Simulation summary

Nb3Mn3YGe6 (P6mm) (+0.8% biaxial strain in the (0001) plane) was studied in DFT (PBEsol), where its V/N equals 16.3 Å3/atom.